When tetragonal Sc3Ti3Ru2Al4 (space group I4/mmm) is calculated with vdW-DF-cx (remark: doubtful: it includes the strain energy of another functional's geometry), the Sc3RuAl2–Ti3RuAl2 mixing energy (P4/mmm endmembers as reference) is 14.91 meV/atom.